Calculated properties

- PbSbAsO6 [P-31c], +2.4% biaxial strain in the (0001) plane: LDA average electron effective mass 0.37 m0